r2SCAN+rVV10 run on HBr adsorbed on bare α-MoO3(010), coverage 0.77 per nm², intact (remark: not checked against measurements) finished: adsorption energy, defined as E(adsorbate/surface) − E(surface) − E(free adsorbate) = -0.19 eV
ωB97M-V//r2SCAN+rVV10 run on Ni(acac)2 adsorbed on α-cristobalite SiO2(101) with 4.9 single silanols per nm², coverage 0.61 per nm², intact (remark: the same calculation in r2SCAN+rVV10 missed its lab check) finished: adsorption energy, defined as E(adsorbate/surface) − E(surface) − E(free adsorbate) = -1.48 eV
r2SCAN+rVV10 run on OH adsorbed on bare rutile SnO2(110), coverage 0.78 per nm², intact (remark: not checked against measurements; depends on the slab's thickness) finished: adsorption energy, defined as E(adsorbate/surface) − E(surface) − E(free adsorbate) = -1.72 eV
r2SCAN+rVV10 run on tin acetylacetonate Sn(acac)2 on hydroxylated α-Al2O3(0001) with 15.3 bridging OH per nm², coverage 0.73 per nm², intact (remark: not checked against measurements) finished: adsorption energy, defined as E(adsorbate/surface) − E(surface) − E(free adsorbate) = -1.46 eV
rev-vdW-DF2 run on atomic Cl coadsorbed with a pre-existing O adlayer (20.5 atoms nm⁻²) on Al-terminated RuAl(100), 1.07 nm² cell (remark: this method missed its lab check on clean surfaces; the surface itself rearranges; the layer rearranges into a lower form than its reference; may include a further rebuilding of the surface) finished: energy of adsorption (negative = exothermic) = -3.52 eV, E_ads − E_ads(clean surface), positive if weaker = 0.69 eV
RPA@PBEsol//r2SCAN+rVV10 run on AlMe3 adsorbed on Ru(0001), with a full layer of H in fcc hollows, coverage 0.99 per nm², intact (remark: not checked against measurements; counts from the monomer, though the vapour can be largely dimers) finished: adsorption energy, defined as E(adsorbate/surface) − E(surface) − E(free adsorbate) = -0.38 eV
r2SCAN+rVV10 run on Br2 adsorbed on fluorinated monoclinic HfO2(-111), with 18.3 F per nm², coverage 0.76 per nm², intact (remark: not checked against measurements; the surface is metastable, as it has a lower form) finished: adsorption energy, defined as E(adsorbate/surface) − E(surface) − E(free adsorbate) = -0.45 eV
optB88-vdW//rev-vdW-DF2 run on SiH3Cl adsorbed on Mo(111) (remark: the same calculation in rev-vdW-DF2 missed its lab check; some starts fell apart, so it may be short-lived) finished: energy of adsorption (negative = exothermic) = -1.86 eV, formation energy taking SiH4(g), HCl(g) and H2(g) as reference states = -2.64 eV
HSE06-D3//r2SCAN+rVV10 run on SiH3 on mono-Cl-terminated Si(100)-(2×1), both dimer atoms carrying one Cl each, coverage 0.85 per nm², intact (remark: not checked against measurements; a self-trapped state could be lower; the gap nearly closes, so it's sensitive to the cell and method; at best metastable, as a reacted form is lower in r2SCAN+rVV10) finished: adsorption energy, defined as E(adsorbate/surface) − E(surface) − E(free adsorbate) = -0.58 eV
vdW-DF2 run on adsorbed CF4 on clean CoSi2(111) with a Si–Co–Si triple layer as the outermost layer, coverage 0.91 per nm², intact (remark: not checked against measurements) finished: adsorption energy, defined as E(adsorbate/surface) − E(surface) − E(free adsorbate) = -0.17 eV
r2SCAN+rVV10//rev-vdW-DF2 run on BBr3 adsorbed on W(110) (remark: the same calculation in rev-vdW-DF2 missed its lab check; some starts fell apart, so it may be short-lived) finished: energy of adsorption (negative = exothermic) = -0.96 eV, formation energy taking HBr(g), BH3(g) and H2(g) as reference states = -3.05 eV
rev-vdW-DF2//r2SCAN+rVV10 run on GaMe3 adsorbed on hydroxylated bixbyite Y2O3(111), with 3.1 bridging OH per nm², coverage 0.52 per nm², intact (remark: not checked against measurements) finished: adsorption energy, defined as E(adsorbate/surface) − E(surface) − E(free adsorbate) = -1.63 eV
rev-vdW-DF2 run on TaF5 on unpassivated, bare Ir(111), coverage 0.98 per nm², intact (remark: the same calculation in r2SCAN+rVV10 missed its lab check; counts from the monomer, though the vapour can be largely dimers) finished: adsorption energy, defined as E(adsorbate/surface) − E(surface) − E(free adsorbate) = -0.48 eV
RPBE-D3//r2SCAN+rVV10 run on HCHO adsorbed on hydroxylated monoclinic ZrO2(-111), with 4.5 bridging OH per nm², coverage 0.75 per nm², intact (remark: not checked against measurements; a bond of the surface opens) finished: adsorption energy, defined as E(adsorbate/surface) − E(surface) − E(free adsorbate) = -1.14 eV
rev-vdW-DF2//r2SCAN+rVV10 run on CF3COOH on 1 ML OH-capped 4H-SiC(0001) (one OH atop each top Si), coverage 1.02 per nm², intact (remark: not checked against measurements; an idealized termination) finished: adsorption energy, defined as E(adsorbate/surface) − E(surface) − E(free adsorbate) = -0.63 eV
RPBE run on HCHO on a distorted clean cubic TaN(100) surface, coverage 0.65 per nm², intact (remark: the same calculation in r2SCAN+rVV10 missed its lab check; the thin slab distorts; the surface is metastable, as it has a lower form) finished: adsorption energy, defined as E(adsorbate/surface) − E(surface) − E(free adsorbate) = -1.80 eV